First-principles data

- B3 AlAs, F interstitial migration, path: the lowest for long-range travel, charge -1: DFT-HSE06 (remark: not checked against measurements) ΔP_min, lowest principal value of the transition-state elastic dipole tensor less the orientational average of the ground-state one (P > 0 for expansion) -3.6 eV, intermediate principal component of the activation elastic dipole, saddle point minus orientation-averaged ground state (positive if it expands the crystal) -3.5 eV, ΔP_max, largest principal elastic dipole of the transition state after subtracting the orientation-averaged ground-state dipole (positive for dilatation of the crystal) 9.4 eV
- amorphous InGaZnO4, O atom (bonded to 3 In and 1 Zn; 3.55 Å from the defect) at interstitial H (charge -1; as H on metal; nearest metals In at 1.8 Å, In at 1.9 Å, Ga at 3.1 Å, Ga at 3.2 Å and Zn at 3.4 Å): HSE06 on r2SCAN geometries (remark: such values missed their lab check; a learned potential made the glass; usually not the lowest form at this charge; includes a lasting rearrangement of the glass) ¹⁷O quadrupolar coupling constant C_Q -2.28 MHz
- SiO2 film on the Si(110) substrate in model 2, O atom (bonded to 2 Si at 1.62 to 1.65 Å with an angle of 150°; 3.5 Å from the defect's centre; 0.1 Å into the amorphous SiO2 from the interface) at a Si dangling bond (backed by three Si, a centre of the Pb family) (charge 0; spin moment 1 μB; 1.2 Å into the Si from the interface) in a stack: PBEsol ΔSCF on HSE06 geometries (remark: atoms' shifts narrowly missed their lab check; one small model of the interface; the mean of any spin-split line) O 1s BE shift vs. the same atom without the defect -0.01 eV
- D019 Al3La, r2SCAN-relaxed structure: DFT-HSE06 average Fermi velocity 6.74 ×10⁵ m/s
- unimolecular gas-phase decomposition of Al(GeH3)Cl2 to AlCl2 + GeH3: r2SCAN-D4//ωB97X-D3(BJ) (remark: not checked against measurements) BDE at 0 K 2.77 eV
- the aqueous equilibrium [MoOF(OH)2(H2O)2] ⇌ [MoOF(OH)3]⁻ + H2O + H⁺: ωB97M-V/SMD//B3LYP-D4 with no outer waters and a literature proton hydration energy (remark: this method missed its lab check; the method's mean absolute error on like measurements is 4.1 log units) pKa value at 25 °C -0.6, standard reaction Gibbs energy at 25 °C -3.3 kJ mol⁻¹
- CH3CC* ⟶ CH2CC* + H* at the Si-terminated (011) facet of IrSi (lattice constants b < a < c): r2SCAN+rVV10//rev-vdW-DF2 (remark: the same calculation in rev-vdW-DF2 missed its lab check) reaction barrier measured from the adsorbed reactant 1.53 eV
- hexagonal GaN, H–Sc complex (H_i–Sc_Ga), charge +1, Cs symmetry, local vibrational mode: the 3rd highest of 5, a bend or wag of H across its bond to N: RPBE at r2SCAN's lattice wave number within the harmonic approximation 951 cm^-1